[ωB97M-V//r2SCAN+rVV10] clean GaAs(111)B-2×2, reaction H2S(g) → SH* + H* (dissociative adsorption) at two atoms of one trimer (bare As and bare As), 1.66 nm² cell (remark: not checked against measurements): adsorption energy before reaction (negative if bound) = -0.23 eV
[rev-vdW-DF2//r2SCAN+rVV10] β-Si3N4(0001) with 6.0 NH2 and 6.0 NH per nm², reaction N-SiH(NMe2)2* + N → N-SiH(NMe2)(NMeCH2)* + NH (hydrogen abstraction by a radical; following N-H* + SiH(NMe2)3 → N-SiH(NMe2)2* + HNMe2; the grafted Si is bonded to one NH of the surface), 1.50 nm² cell (remark: not checked against measurements; no other adsorption site was searched): adsorption energy before reaction (negative if bound) = -0.26 eV
[HSE06-D3(BJ)//r2SCAN+rVV10] α-cristobalite SiO2(101) with 4.9 NH2 per nm², etch step (*O)3Si(NH2) + HF(g) → (*O)3SiF + NH3(g) (HF replacing NH2), 1.63 nm² cell (remark: not checked against measurements; the surface is metastable, as it has a lower form): adsorption energy before reaction (negative if bound) = -0.66 eV, reaction energy (from the separated reactants to the separated products) = -0.62 eV, reaction energy (from the separated reactants to the separated products, at the best site found) = -0.76 eV, reaction energy (from the separated reactants to the adsorbed products, before desorption) = -0.99 eV, desorption energy of the gaseous product = 0.37 eV
[ωB97M-V//r2SCAN+rVV10] clean (10-10) facet of wurtzite-structure ZnO, ligand transfer O* + WOF4 → O-WOF3* + F*, which hands F to a top Zn atom (originally bonded to 3 O), 1.34 nm² slab cell (remark: not checked against measurements): adsorption energy before reaction (negative if bound) = -2.56 eV, reaction energy (from the separated reactants to the product) = -2.27 eV, reaction energy (from the separated reactants to the product, at the best site found) = -2.35 eV
[r2SCAN+rVV10] hydroxylated rutile SnO2(110) with 4.7 terminal and 4.7 bridging OH groups per nm², reaction O-H* + In(acac)3 → O-In(acac)2* + Hacac (first ligand exchange), in-plane supercell area 1.29 nm² (remark: not checked against measurements; sensitive to the slab's thickness): adsorption energy before reaction (negative if bound) = -1.52 eV, reaction energy (from the separated reactants to the separated products) = -0.61 eV, reaction energy (from the separated reactants to the separated products, at the best site found) = -0.88 eV, reaction energy (from the separated reactants to the adsorbed products, before desorption) = -1.40 eV, desorption energy of the gaseous product = 0.79 eV
[r2SCAN+rVV10] bare AlN(10-10) slab, etch step CF3I(g) → CF2 (on 1 Al) + F (on 1 Al) + I (on 1 Al), where the CF2 is held only through its F, with no bond from its C to the surface (CF3I breaking its C-I bond), A_cell = 0.93 nm² (remark: not checked against measurements): adsorption energy before reaction (negative if bound) = -1.11 eV
[rev-vdW-DF2//r2SCAN+rVV10] (100) HfF4 surface, ligand transfer F* + CH3COOH → CH3COO* + HF, which hands CH3COO to a top Hf atom (originally bonded to 6 F), 1.52 nm² slab cell (remark: not checked against measurements): adsorption energy before reaction (negative if bound) = -1.61 eV, reaction energy (from the separated reactants to the adsorbed products, before desorption) = -0.71 eV, reaction energy (from the separated reactants to the separated products, in the surface's lowest form found) = -0.62 eV
[r2SCAN+rVV10] zinc-blende ZnS(110) with 1 ML H2S relative to surface Zn, 1/3 ML of it dissociated into SH and H, reaction S-H* + Si2Cl6 → S-Si(SiCl3)Cl2* + HCl (first ligand exchange; SiCl3 = trichlorosilyl), in-plane supercell area 1.22 nm² (remark: not checked against measurements; the reference surface relaxed to a lower form): adsorption energy before reaction (negative if bound) = -0.49 eV, reaction energy (from the separated reactants to the separated products) = -0.08 eV, reaction energy (from the separated reactants to the separated products, at the best site found) = -0.23 eV, reaction energy (from the separated reactants to the adsorbed products, before desorption) = -0.40 eV, desorption energy of the gaseous product = 0.32 eV
[RPBE//r2SCAN+rVV10] diamond(100)-(2×1):F, one F on each dimer atom, etch step (*C)2(*CF)CF + H(g) → (*C)(*CF)CHF + *C• (H• breaking the C-C back bond), 1.01 nm² slab cell (remark: not checked against measurements): adsorption energy before reaction (negative if bound) = 0.03 eV, reaction energy (from the separated reactants to the product) = 1.71 eV
[r2SCAN+rVV10] GaN(0001), with three Cl for every four top Ga atoms, etch step *GaCl + HCl(g) → *GaCl-Cl + H (on 1 N), where Cl is shared with Ga and Ga (HCl splitting its H-Cl bond), at a site where one Ga atom starts bonded to N at 1.94, N at 1.95, N at 1.97, Cl at 2.17 Å, 1.05 nm² cell (remark: not checked against measurements; the polar slab has an unscreened field): adsorption energy before reaction (negative if bound) = -0.20 eV, reaction energy (from the separated reactants to the product) = 0.77 eV
[RPBE//r2SCAN+rVV10] fluorinated bixbyite Y2O3(111) with 3.1 F/nm², ligand transfer F* + SiHCl(CH3)2 → Cl* + SiHF(CH3)2, which hands Cl to a top Y atom (originally bonded to 3 O and 3 F), 1.94 nm² slab cell (remark: not checked against measurements; the reagent may bind far more strongly at the surface's O): adsorption energy before reaction (negative if bound) = 0.17 eV
[HSE06-D3(BJ)//r2SCAN+rVV10] a-AlOF, ligand transfer F* + Ga(CH3)3 → CH3* + GaF(CH3)2, which hands CH3 to a top Al atom (originally bonded to 4 F and 2 O), 1.39 nm² slab cell (remark: not checked against measurements; one site of one small amorphous model; the starting site has a lower form): adsorption energy before reaction (negative if bound) = -0.94 eV, reaction energy (from the separated reactants to the adsorbed products, before desorption) = -0.22 eV
[ωB97M-V//r2SCAN+rVV10] amorphous HfO2 surface bearing 6.7 OH groups per nm², reaction O-H* + Zr(NMe2)4 → O-Zr(NMe2)3* + HNMe2 (first ligand exchange), in-plane supercell area 1.19 nm² (remark: not checked against measurements; one patch of a glass that a learned potential made): adsorption energy before reaction (negative if bound) = -2.25 eV, reaction energy (from the separated reactants to the separated products) = -2.03 eV, reaction energy (from the separated reactants to the separated products, at the best site found) = -2.50 eV, reaction energy (from the separated reactants to the adsorbed products, before desorption) = -2.92 eV, desorption energy of the gaseous product = 0.88 eV
[rev-vdW-DF2//r2SCAN+rVV10] hydroxylated α-Al2O3(0001), with 15.3 bridging OH per nm², reaction O-H* + V(NMe2)4 → O-V(NMe2)3* + HNMe2 (first ligand exchange), 1.37 nm² cell (remark: not checked against measurements): adsorption energy before reaction (negative if bound) = -0.66 eV, reaction energy (from the separated reactants to the separated products) = -0.67 eV, reaction energy (from the separated reactants to the separated products, at the best site found) = -0.76 eV, reaction energy (from the separated reactants to the adsorbed products, before desorption) = -1.18 eV, desorption energy of the gaseous product = 0.51 eV
[RPBE//r2SCAN+rVV10] adsorbate-free Pt(111), reaction W(CO)6 → W(CO)5* + CO* (dissociative adsorption), in-plane supercell area 1.07 nm² (remark: not checked against measurements; its electronic state is in doubt): adsorption energy before reaction (negative if bound) = -0.06 eV, reaction energy (from the separated reactants to the product) = -0.98 eV, reaction energy (from the separated reactants to the product, at the best site found) = -1.04 eV
[RPBE//r2SCAN+rVV10] clean GaSb(110) surface, reaction Ga(C2H5)3(g) → Ga(C2H5)2* + C2H5* (dissociative adsorption; Ga(C2H5)2 goes to the Sb atom and C2H5 to the Ga atom) at two bonded surface atoms (bare Ga and bare Sb), in-plane supercell area 1.58 nm² (remark: not checked against measurements): adsorption energy before reaction (negative if bound) = 0.25 eV, reaction energy (from the separated reactants to the product) = 0.06 eV
[ωB97M-V//r2SCAN+rVV10] bare rutile TiO2(110), ligand transfer O* + SF4 → O-SF3* + F*, which hands F to a top Ti atom (originally bonded to 5 O), 1.15 nm² cell (remark: not checked against measurements; sensitive to the slab's thickness): adsorption energy before reaction (negative if bound) = -0.88 eV, reaction energy (from the separated reactants to the product) = -1.57 eV
[r2SCAN+rVV10] Ge(100)-(2×1), with one H on each dimer atom, etch step (*Ge)2(*GeH)Ge(OCH3) + H2O(g) → (*Ge)2Ge(OCH3)(OH) + *GeH2 (H2O breaking the Ge-Ge dimer bond), 1.28 nm² cell (remark: not checked against measurements): adsorption energy before reaction (negative if bound) = -0.44 eV, reaction energy (from the separated reactants to the product) = -0.17 eV
[r2SCAN+rVV10] otherwise H-passivated Si(001)-2×1 surface with rebonded SB steps, reaction B2H6(g) → BH3* + BH3(g) (dissociative adsorption) at two neighbouring rebonded atoms at a step's foot (bare Ge and bare Ge), in-plane supercell area 4.73 nm² (remark: not checked against measurements): adsorption energy before reaction (negative if bound) = -0.23 eV, reaction energy (from the separated reactants to the separated products) = 0.76 eV
[RPBE//r2SCAN+rVV10] adsorbate-free Ta(110), reaction SiH3(NiPr2) → SiH3* + NiPr2* (dissociative adsorption), in-plane supercell area 1.23 nm² (remark: not checked against measurements): adsorption energy before reaction (negative if bound) = -0.81 eV, reaction energy (from the separated reactants to the product, at the best site found) = -1.15 eV
[r2SCAN+rVV10] (100) LiF surface, ligand transfer F* + SiFCl3 → Cl* + SiF2Cl2, which hands Cl to a top Li atom (originally bonded to 5 F), 1.18 nm² slab cell (remark: not checked against measurements): adsorption energy before reaction (negative if bound) = -0.43 eV, reaction energy (from the separated reactants to the separated products) = -0.26 eV, reaction energy (from the separated reactants to the adsorbed products, before desorption) = -0.57 eV, desorption energy of the gaseous product = 0.31 eV
[HSE06-D3(BJ)//r2SCAN+rVV10 with a ωB97M-V cluster correction] silicon (100)-(2×1) with a single chlorine on each dimer atom, etch step (*Si)2(*SiCl)SiCl + Cl(g) → (*Si)(*SiCl)SiCl2 + *Si• (Cl• breaking the Si-Si back bond), 1.18 nm² slab cell (remark: not checked against measurements; without the halogen atom's spin-orbit coupling): adsorption energy before reaction (negative if bound) = -0.11 eV, reaction energy (from the separated reactants to the product) = -1.34 eV
[RPBE//r2SCAN+rVV10] (110) surface of ZnF2 with one extra ZnF2 unit, ligand transfer F* + AlCl(CH3)2 → Cl* + AlF(CH3)2, which hands Cl to the added Zn atom (originally bonded to 5 F), 1.65 nm² slab cell (remark: not checked against measurements): adsorption energy before reaction (negative if bound) = -1.27 eV, reaction energy (from the separated reactants to the adsorbed products, before desorption) = -1.64 eV, reaction energy (from the separated reactants to the separated products, in the surface's lowest form found) = -0.54 eV
[ωB97M-V//r2SCAN+rVV10] 5-fold site on the ScF3(100) surface, ligand transfer F* + In(CH3)3 → CH3* + InF(CH3)2, which hands CH3 to a top Sc atom (originally bonded to 5 F), 1.62 nm² slab cell (remark: not checked against measurements): adsorption energy before reaction (negative if bound) = -1.58 eV, reaction energy (from the separated reactants to the separated products, in the surface's lowest form found) = 1.59 eV